TiTaCr4 (space group F-43m) by PBEsol => D(E) averaged from about 0.4 eV below to about 0.4 eV above EF 0.774 states/eV per atom
Mg3Sc4Cu (space group P4/mmm) by r2SCAN => D(E) averaged from about 0.4 eV below to about 0.4 eV above EF 0.898 states/eV per atom
NpSi2 (space group C2/c), neutral Si vacancy, 24-atom cell by optPBE-vdW => D(E) averaged from about 0.4 eV below to about 0.4 eV above EF 1.871 states/eV per atom, net spin magnetization integrated over the cell 0.075 μ_B, maximum site-projected spin moment 3.526 μ_B
SrAg8Ga4 (space group P-1) by HISS => D(E) averaged from about 0.4 eV below to about 0.4 eV above EF 0.247 states/eV per atom
LaRh2GaGe (space group I4mm), substitutional Zn impurity at the Ga site (Zn(Ga)), substitution level 1/5 by SOGGA => D(E) averaged from about 0.4 eV below to about 0.4 eV above EF 0.513 states/eV per atom
Mn2Ni5Si (space group Pbam), Co substituting for Mn, 1 in 8 by HSE12s => D(E) averaged from about 0.4 eV below to about 0.4 eV above EF 0.150 states/eV per atom, degree of spin polarisation around EF 44.62 %, net spin magnetization integrated over the cell 46.4 μ_B, maximum site-projected spin moment 4.081 μ_B
Sc4STe5 (space group P-1), Se substituting for Te (site 1 of 3), 1 in 15 by WC => D(E) averaged from about 0.4 eV below to about 0.4 eV above EF 0.267 states/eV per atom
Ta8RuAlC6 (space group P-6m2) by HISS => D(E) averaged from about 0.4 eV below to about 0.4 eV above EF 0.279 states/eV per atom, VRH shear modulus G 182.7 GPa, Hill-averaged Young's modulus 454.3 GPa, c11 564.6 GPa, c12 170.7 GPa, c13 168.2 GPa
Ta5Ti3Si8 (space group Cm) by v2-sregTM => D(E) averaged from about 0.4 eV below to about 0.4 eV above EF 0.508 states/eV per atom
Ca2Mg5As3N2 (space group I4/mmm), neutral Mg monovacancy (V(Mg)) (site 2 of 2), supercell of 24 atoms by r2SCAN => D(E) averaged from about 0.4 eV below to about 0.4 eV above EF 0.637 states/eV per atom
Y4P3Se (space group I4/mmm) by LDA => D(E) averaged from about 0.4 eV below to about 0.4 eV above EF 0.228 states/eV per atom
Sr4Zn3Ga (space group Pmm2), neutral Sr monovacancy (V(Sr)) (next to 4 Ga and 3 Zn), supercell of 32 atoms by PBEsol => D(E) averaged from about 0.4 eV below to about 0.4 eV above EF 0.826 states/eV per atom
LaNb2Al4 (space group I4/mmm), substitutional Ta impurity at the Nb site (Ta(Nb)), substitution level 1/8 by SCAN+rVV10 => D(E) averaged from about 0.4 eV below to about 0.4 eV above EF 0.684 states/eV per atom
Li2CdGe (space group Fm-3m), neutral Li monovacancy (V(Li)), supercell of 32 atoms by r2SCAN => D(E) averaged from about 0.4 eV below to about 0.4 eV above EF 0.283 states/eV per atom
CaRu2BGe2 (space group P4/mmm) by SCAN => D(E) averaged from about 0.4 eV below to about 0.4 eV above EF 0.336 states/eV per atom
Ti2GaN (space group P63/mmc), In substituting for Ti, 6.25% In by PBEsol => D(E) averaged from about 0.4 eV below to about 0.4 eV above EF 0.442 states/eV per atom
Fe2MnSnN (space group P4/mmm), substitutional Ga impurity at the Sn site (Ga(Sn)), dopant: Ga, 25% by r2SCAN (remark: doubtful) => D(E) averaged from about 0.4 eV below to about 0.4 eV above EF 0.636 states/eV per atom, degree of spin polarisation around EF -48.42 %, net spin magnetization integrated over the cell 32.6 μ_B
Ta4GaC3 (space group P63/mmc) by r²SCAN+D3(BJ) => D(E) averaged from about 0.4 eV below to about 0.4 eV above EF 0.291 states/eV per atom
Au6Si (space group P4/mmm) by HSE06 => D(E) averaged from about 0.4 eV below to about 0.4 eV above EF 0.273 states/eV per atom
cubic perovskite SrFeO3 (space group Pm-3m) by PBEsol => D(E) averaged from about 0.4 eV below to about 0.4 eV above EF 0.240 states/eV per atom, degree of spin polarisation around EF -33.83 %, maximum site-projected spin moment 2.724 μ_B; vs measured: ordered moment = 2.7 μB (perovskite, for Fe, 77 K, helical spin structure)
TiPdNi2Ge2 (space group P4mm), substitutional Zn impurity at the Ge site (Zn(Ge)) (next to 4 Ni, 4 Pd and 1 Ti), substitution level 1/8 by r2SCAN => D(E) averaged from about 0.4 eV below to about 0.4 eV above EF 0.683 states/eV per atom, degree of spin polarisation around EF -8.49 %, net spin magnetization integrated over the cell 5.875 μ_B, maximum site-projected spin moment 0.649 μ_B
Y2IrNi3As4 (space group P-4m2), substitutional Pb impurity at the As site (Pb(As)) (site 1 of 3), substitution level 1/16 by HSE06 => D(E) averaged from about 0.4 eV below to about 0.4 eV above EF 0.333 states/eV per atom
Cu3Au-type MnNi3, substitutional Pd impurity at the Mn site (Pd(Mn)), substitution level 1/8 by AM05 => D(E) averaged from about 0.4 eV below to about 0.4 eV above EF 1.307 states/eV per atom, degree of spin polarisation around EF 4.34 %, net spin magnetization integrated over the cell 33.05 μ_B, maximum site-projected spin moment 3.064 μ_B
Fe3Co4NiB4 (space group Cmm2), substitutional Mn impurity at the Fe site (Mn(Fe)) (next to 4 B, 8 Co, 1 Fe and 2 Ni), substitution level 1/9 by HSE06 => D(E) averaged from about 0.4 eV below to about 0.4 eV above EF 0.218 states/eV per atom, degree of spin polarisation around EF -1.92 %, net spin magnetization integrated over the cell 43.09 μ_B, maximum site-projected spin moment 3.409 μ_B